First-principles data

At the r2SCAN molecular dynamics level, the recoil ejection of F from the surface of Si(100)-(2×1), with one H on each dimer atom, then modified (H replaced by F: 5.1 per nm²) (kick along the outward normal to the F atom, which has 1 F-Si bond to the surface and is outermost, 1.18 nm² cell at 0 K) (remark: this method missed its lab check on differences between elements' cohesive energies) shows a recoil energy threshold of 6.72 eV and an E$_{th}$(recoil)/E$_{removal}$(frozen atoms) of 1.17.